First-principles data

PET-OMat-S (machine-learned potential) gives Li2NaInCl6 (space group R3, #146) ((10-10) plane strained biaxially by -1.6%) an energy difference ΔE with respect to the unstrained lattice of 1.525 meV/atom and an average in-plane stress (tensile positive) of -0.682 GPa.